Simulation summary

Na2La2BiCl5 (I4/mmm) | PET-OMat-S+D3(BJ) (machine-learned potential) | formation energy per atom: -1.85 eV per atom
Ga3Al5N7As (R3m) | LDA (remark: doubtful: it includes the strain energy of another functional's geometry) | formation energy per atom: -1.21 eV per atom
MoW2S4Se2 (No. 164) | rMS-RPBEl (remark: doubtful: it includes the strain energy of another functional's geometry) | formation energy per atom: -0.32 eV per atom
Sc5Co4Sn (No. 123) | PBEsol | formation energy per atom: -0.41 eV per atom
cadmium cyanamide (No. 194) | LDA (remark: doubtful: it includes the strain energy of another functional's geometry) | formation energy per atom: -0.15 eV per atom
InAl4P2As3 (No. 44) | PET-MAD-S 1.6 (machine-learned potential) | formation energy per atom: -0.60 eV per atom
La2Pt4InSi3 (P-4m2) | PBEsol | formation energy per atom: -1.04 eV per atom
TaNb7N4 (No. 156) | MACE-MPA-0 (machine-learned potential) | formation energy per atom: -0.83 eV per atom
Ba2SrSn3O9 (No. 65) | vdW-DF-C09 | formation energy per atom: -2.43 eV per atom
KBiN2 (Fd-3m) | LDA | formation energy per atom: 0.87 eV per atom
Cu9In2Ge (No. 139), I4/mmm ordered phase, 56% dissimilar pairs | PBEsol | formation energy per atom: 0.01 eV per atom
ScZrP2 (Imma) | PBEsol | formation energy per atom: -1.53 eV per atom